First-principles data

* mullite-type Bi2Fe4O9: r²SCAN+U, by a search for non-collinear orders net magnetic moment (non-collinear calculation) 0.00 μB per formula unit
* Mn3WO6 [R-3]: r²SCAN, by a search for non-collinear orders net magnetic moment (non-collinear calculation) 0.00 μB per formula unit
* BaCr2O4 [Pmmn]: r²SCAN, by a search for non-collinear orders net magnetic moment (non-collinear calculation) 0.00 μB per formula unit
* Mn3Al2Ge [Cmmm]: r²SCAN, by a search for non-collinear orders net magnetic moment (non-collinear calculation) 0.00 μB per formula unit